{"compound": "gaseous GeH2(NMe3)", "system": "name: dihydrido(trimethylamine)germanium", "method": "binary-encounter-Bethe (BEB) theory on G0W0 levels//ωB97X-D3(BJ)", "remark": "not checked against measurements", "electron energy at the peak of the ionization cross section [eV]": 65}
{"compound": "[TeO2(C6H4O2)(OH)2]²⁻ in aqueous solution", "system": "octahedral, singlet, ligand bound by 2 phenolic O; ligand, in any protonation state: catecholate", "method": "ωB97M-V/SMD//B3LYP-D4 with no outer waters", "lowest Wiberg bond order from Te to the ligand's phenolic O": 0.41, "highest Wiberg bond order from Te to the ligand's phenolic O": 0.43, "lowest Wiberg bond order from Te to oxo": 0.88, "highest Wiberg bond order from Te to oxo": 0.89, "Wiberg bond order from Te to hydroxide": 0.51}
{"compound": "one Nb atom on free-standing monolayer 1H-WS2 with O in place of one S of the upper face", "method": "RPBE on r²SCAN+rVV10 geometries", "remark": "not checked against measurements; a trap on the path costs more to leave; from below, a trap on the path costs more to leave; assumes that the spin changes freely", "barrier to pass through the sheet from where it lands (from above) [eV]": 3.14, "barrier to pass through the sheet from where it lands (from below) [eV]": 2.88}
{"compound": "monoclinic ZrO2", "space_group": "P2_1/c, monoclinic", "system": "Ga_Zr-Ge_Zr, in its lowest form at each charge", "method": "DD-r²SCAN", "remark": "not checked against measurements", "lowest principal value of the elastic dipole (positive if it expands the crystal) (charge -3, Fermi level at the valence band top) [eV]": 0.1, "middle principal value of the elastic dipole (positive if it expands the crystal) (charge -3, Fermi level at the valence band top) [eV]": 10.3, "highest principal value of the elastic dipole (positive if it expands the crystal) (charge -3, Fermi level at the valence band top) [eV]": 18.9}
{"compound": "Ti substituting for Cu at the coincidence interface of Al-terminated θ-CuAl2(001) with O-terminated α-quartz SiO2(0001)", "system": "one solute atom per 1.08 nm², matched at 3:5 surface cells, rotated by 15°, SiO2 strained by 3.5% and -0.4%", "method": "RPBE", "remark": "the same calculation in r2SCAN missed its lab check; an idealized interface, with no sites tried inside the SiO2; the partner has distorted; may depend strongly on the coverage; the conductor would break within itself first; the fracture surfaces are metastable; the bare oxygen-rich face may have a lower form", "Rice-Wang change in the work of separation per solute atom (negative if embrittling) (solute on the CuAl2 fracture surface) [eV]": 0.35}
{"compound": "amorphous mixed oxide of indium, gallium and zinc in the atomic proportions 3:2:1", "system": "In atom (bonded to 4 O; to 5 O without the defect; 2.46 Å from the defect) at an O vacancy (charge +2; the missing O was bonded to 4 In; nearest metals In at 2.3 Å, In at 2.5 Å, In at 2.6 Å, In at 2.9 Å and In at 3.2 Å)", "method": "r²SCAN", "remark": "not checked against measurements; a learned potential made the glass; without the cell's charged background, about 0.2 eV higher per unit of positive charge; with the core hole its sign may differ", "initial-state In 1s binding-energy shift (relative to its element's mean in the defect-free film) [eV]": 0.34, "initial-state In 1s binding-energy shift (relative to the same atom without the defect) [eV]": 0.59}
{"compound": "an extra Pd atom in amorphous Cu50Zr50", "system": "relaxed from the largest voids, mean over sites", "method": "RPBE on r²SCAN geometries", "remark": "not checked against measurements; a learned potential made the glass", "solution energy (against bulk Pd) [eV]": -0.73}
{"compound": "cubic ZnS", "system": "vacancy-mediated Mg diffusion on the Zn sublattice, path: the lowest for long-range travel, charge -2", "method": "PBEsol", "remark": "a rival form or path lies close; not checked against measurements", "migration volume (positive if pressure raises the barrier) [Å³]": -2.9, "slope of the migration barrier with tensile biaxial strain in the (001) plane (minimum over orientations) [meV/%]": -29, "slope of the migration barrier with tensile biaxial strain in the (001) plane (maximum over orientations) [meV/%]": 92, "slope of the migration barrier with tensile strain under uniaxial stress along [110] (minimum over orientations) [meV/%]": -16, "slope of the migration barrier with tensile strain under uniaxial stress along [110] (maximum over orientations) [meV/%]": 68}